Simulation summary

LaNiO3 (space group R-3c), +1.2% uniaxial strain along [1-100]
functional: r2SCAN+SOC
remark: doubtful: the differences between the cells may be largely numerical noise or rounding
density of states N(E) averaged over approximately EF ± 0.2 eV: 0.293 states/eV per atom

NbSnPtTe6 (space group R3), -2% biaxial strain in the (0001) plane
functional: HISS
density of states N(E) averaged over approximately EF ± 0.2 eV: 0.363 states/eV per atom

Mn₅Ga₂Al (space group I4/mmm)
functional: rVV10
remark: not the ground state
density of states N(E) averaged over approximately EF ± 0.2 eV: 0.715 states/eV per atom
degree of spin polarisation around EF: -26.73 %
Hill-averaged shear modulus GH: 67.05 GPa
Young's modulus (Voigt–Reuss–Hill average): 175.5 GPa
second-order elastic constant C11: 216.5 GPa
second-order elastic constant C12: 112.1 GPa

ZrCo2Zn (space group Fm-3m)
functional: PBEsol
density of states N(E) averaged over approximately EF ± 0.2 eV: 0.351 states/eV per atom
average Fermi velocity: 3.412 10⁵ m/s
Hill-averaged shear modulus GH: 76.59 GPa
Young's modulus (Voigt–Reuss–Hill average): 201.3 GPa
second-order elastic constant C11: 251.4 GPa
second-order elastic constant C12: 144.8 GPa

Fe₅Ni₃ (space group I4/mmm)
functional: r2SCAN
density of states N(E) averaged over approximately EF ± 0.2 eV: 1.004 states/eV per atom
degree of spin polarisation around EF: -73.07 %
maximum local spin moment: 3.083 μB

Ti₂Au₄Cd₃ (space group P3̄m1)
functional: r2SCAN
density of states N(E) averaged over approximately EF ± 0.2 eV: 0.614 states/eV per atom

hcp Ru (space group P63/mmc), +1.6% biaxial strain in the (0001) plane, other dimensions held
functional: SCAN
density of states N(E) averaged over approximately EF ± 0.2 eV: 0.768 states/eV per atom
average Fermi velocity: 6.970 10⁵ m/s
strain energy: 16.17 meV/atom
average in-plane normal stress (+ tensile, − compressive): 11.86 GPa

Ca₂YSe₃ (space group P3̄m1)
functional: r2SCAN+D3(BJ)-ATM
density of states N(E) averaged over approximately EF ± 0.2 eV: 0.234 states/eV per atom

ordered IrGa₀.₂Al₀.₈ (space group P4/mmm), +4.5% shear strain between [110] and [001]
functional: LDA
density of states N(E) averaged over approximately EF ± 0.2 eV: 0.309 states/eV per atom

AgSbO2 (space group R-3m)
functional: MS0
density of states N(E) averaged over approximately EF ± 0.2 eV: 0.726 states/eV per atom
average Fermi velocity: 3.108 10⁵ m/s

Mo₂Al₂C (space group P6₃/mmc), on the lattice of Mo2Ga2C
functional: AM05
density of states N(E) averaged over approximately EF ± 0.2 eV: 0.421 states/eV per atom

In₃Te₄ (space group R3̄m)
functional: rVV10
density of states N(E) averaged over approximately EF ± 0.2 eV: 0.266 states/eV per atom

ordered Y₂Se₀.₅Te₂.₅ (space group C2/m), on the lattice of Y4STe5
functional: PBEsol
density of states N(E) averaged over approximately EF ± 0.2 eV: 0.190 states/eV per atom
Hill-averaged shear modulus GH: 20.76 GPa
Young's modulus (Voigt–Reuss–Hill average): 52.89 GPa
VRH Poisson's ratio: 0.274
longitudinal sound velocity vl (polycrystalline): 3.410 km/s
isotropic aggregate VS: 1.904 km/s

TaRuPd₄ (space group F4̄3m)
functional: MS-B86bl
density of states N(E) averaged over approximately EF ± 0.2 eV: 0.625 states/eV per atom
degree of spin polarisation around EF: 21.43 %
maximum local spin moment: 1.076 μB

FeCo2Rh (space group I4/mmm)
functional: v2-sregTM
density of states N(E) averaged over approximately EF ± 0.2 eV: 0.907 states/eV per atom
average Fermi velocity: 3.361 10⁵ m/s
degree of spin polarisation around EF: -45.40 %
maximum local spin moment: 2.710 μB

Co₄Fe₃Ni (space group P4̄m2)
functional: r2SCAN
density of states N(E) averaged over approximately EF ± 0.2 eV: 0.645 states/eV per atom
degree of spin polarisation around EF: -55.61 %
maximum local spin moment: 2.846 μB